{"compound": "Sr2AcPaAs4", "space_group": "P2/m", "method": "r²SCAN+rVV10", "mean Bader basin volume (Sr) [Å³]": 20.3, "mean Bader basin volume (Ac) [Å³]": 25.7, "mean Bader basin volume (Pa) [Å³]": 22.2, "mean Bader basin volume (As) [Å³]": 37.4}